First-principles data

Within r²SCAN, MnZn2 in I4_1/amd (remark: metallic, and in good metals electrons carry most of the heat) is found to have an electronic thermal conductivity by Wiedemann Franz at 300 K (PBEsol) of 37 W/(m K), a bulk over shear modulus of 1.75, a longitudinal sound speed of 4.58 km/s, a transverse sound speed of 2.61 km/s, a mean sound speed of 2.90 km/s, a Debye temperature of 359 K and a minimum lattice thermal conductivity of 0.94 W/(m K). Within r²SCAN, Pd7AgGe2 in I4/mmm is found to have an interband ε2 (0.5 eV) of 68, an interband ε2 (0.75 eV) of 44, an interband ε2 (1 eV) of 36, an interband ε2 (1.25 eV) of 34, an interband ε2 (1.5 eV) of 24 and an interband ε2 (2 eV) of 14. Within r²SCAN, Sn(PO4)F in Pnma is found to have an electrons per atom (filled shells, Sn 5s) of 0.6, a band centre from the valence band top (filled shells, Sn 5s) of -8.23 eV, an electrons per atom (filled shells, Sn 5p) of 0.9, a band centre from the valence band top (filled shells, Sn 5p) of -5.50 eV, an electrons per atom (filled shells, P 3p) of 1.0 and a band centre from the valence band top (filled shells, P 3p) of -4.93 eV. Ag5InSn in C2/c was studied in r²SCAN, where its nearest neighbours (Ag–Ag) equals 2.85 Å, its nearest neighbours (Ag–In) equals 2.85 Å and its nearest neighbours (Ag–Sn) equals 2.85 Å. FeAgZn4 in P4/mmm was studied in r²SCAN, where its mean Bader charge (Fe) equals 0.16 e, its mean Bader charge (Ag) equals -0.20 e and its mean Bader charge (Zn) equals 0.01 e. Within r²SCAN, Nb2VSe4 in C2/m is found to have a largest spin moment within a sphere of 2.12 μB. MnPt3O6 in Cmmm was studied in r²SCAN+U, where its electrons per atom (filled shells, Mn 3d) equals 5.1, its band centre from the valence band top (filled shells, Mn 3d) equals -3.34 eV, its electrons per atom (filled shells, Pt 5d) equals 7.9, its band centre from the valence band top (filled shells, Pt 5d) equals -4.14 eV, its electrons per atom (filled shells, O 2p) equals 4.9 and its band centre from the valence band top (filled shells, O 2p) equals -5.46 eV. Within r²SCAN, Ti6MoZn5 in Cmmm is found to have a bulk modulus of 132 GPa. BaY2ZnS5 in I4/mcm was studied in r²SCAN, where its mean Bader charge (Ba) equals 1.53 e, its mean Bader charge (Y) equals 2.03 e, its mean Bader charge (Zn) equals 0.94 e and its mean Bader charge (S) equals -1.31 e. Within r²SCAN, Y4Mg5Ni2 in P2/m is found to have a colour CIELAB (L*) of 79, a colour CIELAB (a*) of 4, a colour CIELAB (b*) of 3 and a colour CIELAB (C*) of 5. Within r²SCAN shifted to the HSE06 gap, RbAl(SeO4)2 in P-3m1 is found to have a refractive index at long wavelengths of 1.60, an electronic permittivity of 2.57, a refractive index at 589 nm of 1.62, a birefringence at long wavelengths of 0.009, a birefringence at 589 nm of 0.011 and a Abbe number of 56. La3Co4Si4 in I-43m was studied in r²SCAN, where its formation energy equals -0.60 eV/atom.